{"formula": "4H-carborundum", "sg": "P63mc", "case": "Ta substituting for Si, 4H, Si(k) site, q = +1, defect concentration 1×10²⁰ cm⁻³, free-carrier scattering neglected", "xc": "HSE06 (partly with r2SCAN force constants) + T-matrix and Boltzmann transport", "remark": "the same calculation in r2SCAN missed its lab check on dopants that give free carriers; the defect's scattering is probably a little low; from a small supercell, whose images affect the defect strongly", "⟨τ_ph-def⁻¹⟩ at 2 THz [ns⁻¹]": 4.4, "⟨τ_ph-def⁻¹⟩ at 3 THz [ns⁻¹]": 110, "⟨τ_ph-def⁻¹⟩ at 4 THz [ns⁻¹]": 710, "⟨τ_ph-def⁻¹⟩ at 6 THz [ns⁻¹]": 110, "⟨τ_ph-def⁻¹⟩ at 8 THz [ns⁻¹]": 79, "⟨τ_ph-def⁻¹⟩ at 12 THz [ns⁻¹]": 77}